DFT results

## the reaction Pt(CH2CHCH2)2* + O* → Pt(CH2CHCH2)(CH2CCH2)* + OH* on Pt(111)
rev-vdW-DF2 results
stretched C-H bond length in the TS geometry (bond breaking): 1.31 Å
H–O distance in the transition state, forming bond: 1.28 Å
rigid-slab imaginary frequency at the first-order saddle point, given as a positive number: 1199 1/cm
Bader charge on the adsorbate in the transition state (net): -0.31 e
ZPE(TS) − ZPE(reactant state): -0.15 eV

## gaseous InC12H33OSi3, the monomer of In2(C4H11OSi)2(CH2SiMe3)4 (C4H11OSi has SMILES C[Si](C)(C)C[O-], CH2SiMe3 has SMILES C[Si](C)(C)[CH2-]), derived from a hypothetical crystal (space group P-1, 2 formula units per primitive cell) with the packing of the Ga analogue
rev-vdW-DF2 results
molecular dipole moment: 2.38 D
lowest harmonic frequency: 26 1/cm

## rutile GeO<sub>2</sub>, Rh-on-Ge substitution, charge-state-specific ground-state geometry
hybrid DFT (HSE06) results
remark: not checked against measurements
relaxation volume in charge state 0: 3.1 Å3

## Si<sub>2</sub>Cl<sub>6</sub>* → 2 SiCl<sub>3</sub>* at the Co/Si-terminated CoSi(100) surface covered beforehand by 3.4 CO per square nanometre, lateral cell area: 1.17 nm²
harmonic transition-state theory on r2SCAN+rVV10//rev-vdW-DF2 results
remark: the same calculation in rev-vdW-DF2 missed its lab check on clean surfaces' barriers; only an estimate, as no saddle converged; the slab's lower magnetic state isn't used; may be too fast, as any rise to the separated fragments isn't counted
log₁₀ of the forward rate constant k<sub>f</sub> (s⁻¹) at 200 °C: 3.0
log₁₀ of the forward rate constant k<sub>f</sub> (s⁻¹) at 300 °C: 4.7
log₁₀ of the forward rate constant k<sub>f</sub> (s⁻¹) at 400 °C: 5.9

## AlAs, H–C defect pair (H<sub>i</sub>–C<sub>As</sub>), charge -2, C2v symmetry, local vibrational mode: the highest of 14, an asymmetric Al-H-Al stretch
PBEsol at r2SCAN's lattice results
vibrational wavenumber in the harmonic approximation using a cell with 64 sites and a single k point: 1163 1/cm

## AlN, Zn–Be defect pair (Zn<sub>Al</sub>–Be<sub>Al</sub>), charge +1, spin 3/2, about Cs symmetry, nucleus: Zn with 4 N at 1.91 to 2.17 Å, part of the defect, 5.13 Å from the atom with the most spin
PBEsol on HSE06 geometries results
remark: a lower, rearranged state exists; a state with opposed spins is lower; the ground state is unsure; not a gapped ground state in this method; the isotropic part lacks core polarization
⁶⁷Zn Fermi contact parameter a: -15.6 MHz
axial component (A∥ − A<sub>iso</sub>)/2 of the ⁶⁷Zn hyperfine tensor: -1.08 MHz

## zero-bias MIM junction of FE HfO<sub>2</sub>(001) (Pca2_1) with Mo(110) on both sides, 8 cation planes thick, bcc Mo strained to fit the film, abrupt single-domain model, polarization counted from cubic fluorite, with 1/2 H added for each outermost cation at its top interface, polarized toward the top interface
PBEsol with a finer k-mesh on r2SCAN+rVV10 geometries results
remark: the same calculation in HSE06 missed its lab check
Φ<sub>n</sub> (P pointing away from the interface): 1.65 eV
electron SBH at the interface on the head side of the polarization vector: 1.96 eV
p-type Schottky barrier with polarisation pointing away from the interface: 2.75 eV
hole barrier Φ<sub>h</sub> at the interface with positive bound polarization charge: 2.43 eV

## zinc-blende SiC, vacancy–C defect pair (V<sub>Si</sub>–C<sub>Si</sub>), 3C polytype, charge -1, spin 3/2, about Cs symmetry, nucleus: Si with 4 C at 1.83 to 1.94 Å, 3.51 Å from the atom with the most spin, mean of 2 alike
PBEsol on HSE06 geometries results
spin density integrated over the atom's Voronoi cell: 0.012 electrons

## zinc-blende ZnS(110), with one H2S for each top Zn, a third of them split into SH and H, band of the S-H stretch of SH bonded to Zn (one mode per cell) at the reacting site before the step S-H* + HfCl4 → S-HfCl3* + HCl, 1.2 nm² cell
DFT (PBEsol) results
mean bond length ⟨r⟩ of the stretching bonds: 1.358 Å

## aqueous conversion of [Zr(C2H5O2)(OH)(H2O)5]²⁺ (distorted capped octahedral, singlet, ligand bound by 1 alcohol O, protonated at alcohol O) to [Zr(C2H6O2)(OH)2(H2O)4]²⁺ (pentagonal bipyramidal, singlet, ligand bound by 1 alcohol OH, protonated at alcohol O and coordinated alcohol O), balanced by liquid water; ligand, in any protonation state: ethylene glycol
PBE0-D3(BJ)/SMD//B3LYP-D4 with no outer waters results
remark: not checked against measurements
ΔG° at 25 °C: 13.3 kJ mol⁻¹

## (111) surface of silicon with every outermost atom terminated by a single chlorine atom, etch step (*Si)3SiCl + H2O(g) → (*Si)2SiCl(OH) + *SiH (H2O breaking the Si-Si back bond), 1.15 nm² slab model
HSE06-D3(BJ)//r2SCAN+rVV10 with a ωB97M-V cluster correction results
remark: r2SCAN+rVV10 missed its lab check on barriers
activation barrier relative to the adsorbed reactants: 2.38 eV
E<sub>TS</sub> (relative to separated reactants): 2.28 eV
E<sub>a</sub>,rev: 1.92 eV
effective barrier (largest energy rise from an earlier to a later state along the pathway): 2.38 eV

## clean MgO(100) slab, ligand transfer O* + TiF4 → O-TiF3* + F*, which hands F to a top Mg atom (originally bonded to 5 O), A = 1.41 nm² per surface cell
rev-vdW-DF2//r2SCAN+rVV10 results
remark: not checked against measurements; a higher saddle may lie on the way; the saddle may be that of another motion
activation barrier relative to the adsorbed state: 2.05 eV
E<sub>TS</sub> relative to the separated reactants: 0.13 eV
reverse reaction barrier: 0.00 eV

## MoN (Pnma), P migration by the interstitial mechanism, at rest P takes a site of N and pushes that atom out, at the highest saddle for diffusion within the (100) plane, P next to 1 N, host N displaced off the lattice sites
DFT (r2SCAN) results
net Bader charge of phosphorus: 0.51 e
QTAIM atomic basin volume of P: 9.5 Å3

## β-Si<sub>3</sub>N<sub>4</sub>(0001) functionalized with OH at 6.0/nm² and NH at 6.0/nm², band of the Si-O stretch of OH bonded to Si (3 modes per cell) at the reacting site after the step O-H* + Hf(NMe2)4 → O-Hf(NMe2)3* + HNMe2, A<sub>cell</sub> = 1.5 nm²
DFT (PBEsol) results
remark: such values missed their lab check in r2SCAN+rVV10; the product may have lower forms
intensity-weighted centroid of the harmonic frequencies: 902 1/cm

## tetragonal ordered Ga<sub>0.5</sub>Al<sub>0.5</sub>Sb (P-4m2), As-on-Sb substitution, chemically ordered alloy, elemental reservoirs (Δμ<sub>i</sub> = 0 for all species)
hybrid DFT (HSE06) results
remark: not checked against measurements
defect formation energy E^f for a mid-gap Fermi level: -0.38 eV
equilibrium charge state for a mid-gap Fermi level: 0.00 e
defect formation energy ΔH<sub>D</sub>,q (q = 0, E<sub>F</sub> = E<sub>V</sub>): -0.38 eV

## InP, O–Be defect pair (O<sub>P</sub>–Be<sub>In</sub>), charge +2, atom: Be with 1 O at 1.50 Å and 2 P at 2.14 Å, part of the defect
r2SCAN ΔSCF results
remark: such values missed their lab check, which had only other elements; one k-point can split like atoms by about 0.3 eV
Be 1s XPS chemical shift vs. Be on the In site (q = -1): 0.93 eV

## baddeleyite (ZrO<sub>2</sub>), Nb–Mg defect pair (Nb<sub>Zr</sub>–Mg<sub>Zr</sub>), charge -2, spin 1/2, about C1 symmetry, nucleus: O with 3 Zr at 2.15 to 2.26 Å and 1 Nb at 2.21 Å, 2.21 Å from the atom with the most spin
PBEsol on HSE06 geometries results
isotropic hyperfine interaction with the oxygen-17 nucleus: 1.63 MHz
¹⁷O dipolar hyperfine coupling T (A∥ = a<sub>iso</sub> + 2T): -2.77 MHz
quadrupolar coupling constant χ of oxygen-17: -0.88 MHz
spin density integrated over the atom's Voronoi cell: 0.028 electrons

## am-Ga<sub>2</sub>O<sub>3</sub>, nearest metal to an H on metal at an O vacancy holding two H (charge 0)
LAK ΔSCF on r2SCAN geometries results
remark: not checked against measurements; a learned potential made the glass
Ga 2p core-level shift (CLS) averaged over 16 Ga sites and referenced to the mean Ga binding energy in the defect-free film: -0.07 eV
Ga 2p BE shift vs. the defect-free film's Ga mean (lowest of 16 Ga sites): -0.84 eV
highest Ga 2p core-level shift among 16 Ga sites, relative to the mean Ga 2p binding energy of the defect-free film: 0.64 eV
1σ of the Ga 2p CLS (N = 16 sites with Ga as that atom): 0.39 eV
Ga 2p XPS binding energy shift from the gallium average of the defect-free film, mean of the 7 sites coordinated to 3 O and 1 H: -0.13 eV
Ga 2p XPS binding energy shift from the gallium average of the defect-free film, mean of the 7 sites coordinated to 4 O and 1 H: 0.00 eV

## B diffusion along the Σ9 (114)[1-10] symmetric tilt grain boundary in fcc Rh
DFT (PBEsol) results
remark: the same calculation in r2SCAN missed its lab check
activation energy for migration of interstitial B along [1-10]: 0.99 eV
activation energy for migration of interstitial B along [22-1]: 2.27 eV

## a shorted capacitor of polar (Pca21) Hf0.5Zr0.5O2 (001) between Mo(110) electrodes, 8 cation planes thick, ordered alloy, bcc Mo strained to fit the film, abrupt single-domain model, polarization counted from cubic fluorite, with V in place of all the outermost cations and 1/2 O added for each outermost cation at its top interface, polarized away from the top interface, at the interface that the polarization points away from
r2SCAN+rVV10 results
remark: not checked against measurements; the film reconstructed here
distance along the interface normal from the film's last cations to the 1st electrode layer: 2.72 Å
buckling Δz of the first electrode plane: 0.24 Å
area-normalized Bader charge of the adjacent half-electrode: 6.82 e/nm²
mean Bader charge q<sub>Bader</sub> of the film's outermost O: -1.11 e
maximum height of the film's O atoms above its outermost cation plane: 1.55 Å

## amorphous In-Ga mixed oxide with a molar In-to-Ga ratio of 1:2, 12 O atoms (those within 4 Å of the defect) at an O vacancy (charge 0; the missing O was bonded to 2 In and 1 Ga; nearest metals Ga at 1.5 Å, In at 1.8 Å, In at 2.3 Å, Ga at 3.4 Å and Ga at 3.4 Å)
DFT (r2SCAN) results
remark: not checked against measurements; a learned potential made the glass
site-averaged initial-state O 1s CLBE shift relative to the same sites without the defect: 0.05 eV

## Ge(111) with a full Cl monolayer, one per outermost Ge, plus 2.4 adsorbed O per nm², reaction O(g) → O(surface), A = 1.25 nm² per surface cell
rev-vdW-DF2//r2SCAN+rVV10 results
remark: r2SCAN+rVV10 missed its lab check on metals; a rebuilt layer, which a real surface needn't reach
mean reaction energy between zero coverage and this coverage: -4.92 eV

## ZrCp(NMe2)3 adsorbed on GaN(0001), with OH on three in four of the top Ga atoms and H2O on the rest, undissociated, 0.95 molecules/nm²
r2SCAN+rVV10 results
remark: not checked against measurements; the slab has an unscreened polarization field; the surface is metastable, as it has a lower form
energy of adsorption, negative when adsorption is favorable: -0.87 eV

## a-InGaZnO (In:Ga:Zn = 4:1:1), O atom (neighbours Ga at 1.83 Å (which has 4 O), In at 2.15 Å (4 O), In at 2.15 Å (5 O); 2.47 Å from the defect) at interstitial H (charge -1; as H on metal; nearest metals In at 1.9 Å, In at 2.0 Å, In at 2.7 Å, In at 2.9 Å and In at 3.5 Å)
LAK on r2SCAN geometries results
remark: such values missed their lab check; a learned potential made the glass; usually not the lowest form at this charge
C_Q(¹⁷O): 3.57 MHz
EFG asymmetry parameter η: 0.55